Simulation summary

In₂GaN₃ [No. 146], Al_Ga defect (site 2 of 2), substitution level 1/8 by AK13 => calculated widest gap near the Fermi level 0.940 eV, calculated gap between filled and empty levels 0.940 eV
Zn₂SSe [No. 6], Sb_S defect (site 1 of 3), substitution level 1/6 by HSE06 (remark: doubtful) => calculated widest gap near the Fermi level 1.107 eV, net spin moment of the cell 0.500 μB, largest spin moment on one atom 0.214 μB